Calculated properties

Calculations on HfN5Zr5 [C2/m, monoclinic] with r2SCAN meta-GGA yield a spread of the superconducting gap over the Fermi surface in r2SCAN of 63 %, a coherence length without defects in r2SCAN of 84 nm, a London penetration depth without defects in r2SCAN of 59 nm, a product of λ and the phonons' mean square energy in r2SCAN of 859 meV², a logarithmic mean energy of the phonons that couple in r2SCAN of 27.3 meV and a depairing current density without defects of 34 MA/cm².
Calculations on NbTe2Ti5 [P-4m2, tetragonal] with r2SCAN+rVV10 yield a theoretical band gap of 0.00 eV.
With r2SCAN+U, we obtain for molybdenum pentoxide (Mo2O5) [Pmmn, orthorhombic] a volume of 13.8 Å³/atom.
Calculations on Pt3W [P63/mmc, hexagonal] with r2SCAN meta-GGA yield a density of 20.90 g/cm³, an energy above competing phases of 84 meV/atom, a cohesive energy of 6.47 eV/atom and a states at Fermi level of 0.54 per eV per atom.